We ran rVV10 on TiF (space group R$\bar{3}$m) ((0001) biaxial strain, ε$_{∥}$ = +2%, ε$_{⊥}$ = 0) and found that its energy relative to the unstrained cell is 8.186 meV/atom and its mean in-plane stress, positive in tension is 4.794 GPa.

When AuLa$_{2}$LiO$_{2}$Se$_{2}$ (space group P$\bar{4}$m2) ((001) biaxial strain, ε = +2.4%) is calculated with DFT (LDA), the energy relative to the unstrained cell is 8.474 meV/atom and the mean in-plane stress, positive in tension is 3.084 GPa.

We ran rVV10 on SnGe$_{3}$S$_{4}$ (space group Pm) ((001) biaxial strain, ε = +1.2%) and found that its energy relative to the unstrained cell is 1.698 meV/atom and its mean in-plane stress, positive in tension is 0.949 GPa.

When MnCuAs (space group P4/nmm) ((001) biaxial strain, ε = -3%) is calculated with CHGNet 0.3.0 (machine-learned potential) (remark: not the ground state), the energy relative to the unstrained cell is 7.584 meV/atom and the mean in-plane stress, positive in tension is -2.352 GPa.